Simulation summary

We ran r2SCAN on Ir5RhSc6 in Cmmm, #65 and found that its wavelength at the reflectance minimum is 410 nm and its R at the reflectance dip is 28 %.
When RuErSi in Pnma, #62 is calculated with r2SCAN, the shortest Ru–Si bond length is 2.44 Å and the shortest Er–Ru bond length is 2.90 Å.
When Zn4Pt5Sc in P4/mmm, #123 is calculated with r2SCAN, the ⟨V_Bader⟩(Sc) is 9.7 Å³, the ⟨V_Bader⟩(Pt) is 19.4 Å³ and the ⟨V_Bader⟩(Zn) is 10.2 Å³.
When SnIn4MgSe8 in R3m, #160 is calculated with r²SCAN+rVV10, the CIELAB lightness is 59, the color coordinate a* is -4, the CIE b* is -5 and the C*ab is 6.
When KRbAs in Pmma, #51 is calculated with r²SCAN+rVV10, the total magnetic moment per atom is 0.11 Bohr magnetons per atom.
When Ca2NbPt3Ge4 in P-4m2 is calculated with r2SCAN, the 4d-projected electron count per Nb site in the occupied bands is 4.4, the niobium 4d band centre (filled states only, Fermi level at zero) is -2.20 eV, the 5d-projected electron count per Pt site in the occupied bands is 9.0, the platinum 5d band centre (filled states only, Fermi level at zero) is -3.89 eV, the 4s-projected electron count per Ge site in the occupied bands is 1.5 and the germanium 4s band centre (filled states only, Fermi level at zero) is -8.98 eV.
We ran r2SCAN on NpYLi2F8 in I-4, #82 and found that its magnitude of ms(Np) with SOC is 3.36 μ_B and its total ms (with SOC) is 3.88 μB per formula unit.
We ran r2SCAN on Gd5Ru2 in C2/c and found that its shortest Gd–Ru bond length is 2.72 Å.
We ran r2SCAN on MgScLa2O in P4/mmm, #123 and found that its main component Vzz of the EFG tensor at O is -2.98 ×10²¹ V/m², its asymmetry parameter η of the O EFG tensor is 0.00, its magnitude of e²qQ/h at the O site is 1.84 MHz and its max. NQR freq. (O) is 0.553 MHz.
When ZrHfCa2N4 in P2/m, #10 is calculated with r2SCAN, the stiffness matrix element C46 is 2.7 GPa.
We ran r2SCAN on Ga4Pt3 in C2/m, #12 and found that its compression modulus is 91 GPa.
We ran r²SCAN+U on NiBiB3O7 in Aem2, #39 and found that its magnitude of e²qQ/h at the Ni site is 20.0 MHz and its max. NQR freq. (Ni) is 10.0 MHz.